DFT results

hexagonal CrNi2 intermetallic [No. 194]
functional: DFT-PBEsol
E_form: 0.05 eV atom⁻¹

triclinic Ga3AlInBi3Sb2 [No. 1]
functional: PBEsol+D3
remark: doubtful: it includes the strain energy of another functional's geometry
E_form: 0.00 eV atom⁻¹

orthorhombic Ta2NiIrPt2Zn2 [No. 21]
functional: DFT-r2SCAN
E_form: -0.53 eV atom⁻¹

ZrPtPd2 [P4/mmm]
functional: r2SCAN+rVV10
E_form: -0.96 eV atom⁻¹

Ag2HgSiS4 [I-42m]
functional: DFT-r2SCAN
E_form: -0.43 eV atom⁻¹

cubic RbKCl2 (rubidium potassium chloride) [No. 225]
functional: DFT (LDA)
E_form: -2.11 eV atom⁻¹

rhombohedral BaMgS2O8 [No. 148]
functional: r2SCAN+D3(BJ)
E_form: -2.34 eV atom⁻¹

MoCu [Pmma]
functional: DFT-r2SCAN
E_form: 0.26 eV atom⁻¹

monoclinic PbCdSn2Te4 (lead cadmium tin telluride) [No. 10]
functional: DFT-r2SCAN
E_form: -0.35 eV atom⁻¹

Cs2AuScH6 [Cm]
functional: DFT-r2SCAN
E_form: -0.32 eV atom⁻¹

cubic MgZrPdAg intermetallic [No. 216]
functional: DFT-PBEsol
E_form: -0.41 eV atom⁻¹

tetragonal YTiCu intermetallic [No. 129]
functional: r2SCAN+D3(BJ)
E_form: -0.08 eV atom⁻¹

monoclinic Pb5CdS6 (lead cadmium sulfide) [No. 12]
functional: DFT-PBEsol
E_form: -0.55 eV atom⁻¹

orthorhombic CdHg3TeSSe2 [No. 38]
functional: DFT-r2SCAN
E_form: -0.32 eV atom⁻¹

hexagonal ScAg2Zn3 intermetallic [No. 191]
functional: DFT-r2SCAN
E_form: -0.19 eV atom⁻¹

orthorhombic SrAgIn intermetallic [No. 44]
functional: OFR2
remark: doubtful: it includes the strain energy of another functional's geometry
E_form: -0.43 eV atom⁻¹

GaVO4 [C2/m]
functional: DFT-r2SCAN
E_form: -2.31 eV atom⁻¹

orthorhombic TaMoAsP [No. 44]
functional: DFT-HSE06
remark: doubtful: it includes the strain energy of another functional's geometry
E_form: -0.70 eV atom⁻¹

orthorhombic BaSnO3 (barium tin oxide) [No. 74]
functional: MACE-MPA-0 (machine-learned potential)
E_form: -2.33 eV atom⁻¹

orthorhombic Ba5Se4Te [No. 71]
functional: DFT-HSE06
E_form: -2.23 eV atom⁻¹

tetragonal PdPt3Ni4Ge2Si2 [No. 107]
functional: MACE-MPA-0 (machine-learned potential)
E_form: -0.51 eV atom⁻¹

hexagonal Ta4Rh3 intermetallic [No. 191]
functional: TPSS
E_form: -0.37 eV atom⁻¹

orthorhombic GeHfO4 [No. 65]
functional: DFT-r2SCAN
E_form: -2.71 eV atom⁻¹

tetragonal LaFeNiSi2 (lanthanum iron nickel silicide) [No. 119]
functional: DFT-HSE06
E_form: -0.47 eV atom⁻¹

orthorhombic AlBNP [No. 25]
functional: DFT (LDA)
remark: doubtful: it includes the strain energy of another functional's geometry
E_form: -0.53 eV atom⁻¹

rhombohedral NaInS2 (sodium indium sulfide) [No. 160]
functional: DFT-PBEsol
E_form: -0.88 eV atom⁻¹

rhombohedral Ag3TaS3Se [No. 160]
functional: DFT-r2SCAN
E_form: -0.57 eV atom⁻¹

tetragonal LaLuNb2O8 (lanthanum lutetium niobium oxide) [No. 82]
functional: DFT (LDA)
remark: doubtful: it includes the strain energy of another functional's geometry
E_form: -3.51 eV atom⁻¹

CsSbSe2 [R3m]
functional: DFT-PBEsol
E_form: -0.67 eV atom⁻¹

NaBaAgSnSe4 [I-4]
functional: r2SCAN+rVV10
E_form: -1.09 eV atom⁻¹

monoclinic Hg4Si3GeSe4 [No. 8]
functional: DFT (LDA)
remark: doubtful: it includes the strain energy of another functional's geometry
E_form: -0.02 eV atom⁻¹

Li2Al2SeS3 [C2]
functional: r2SCAN+D4
remark: doubtful: it includes the strain energy of another functional's geometry
E_form: -1.46 eV atom⁻¹